Ti2IrGe2 (C2/m, no. 12), Zn incorporated on the Ge sublattice (4-fold site), substitution level 1/12; PET-OMAD-S (machine-learned potential); substitution energy: 0.66 eV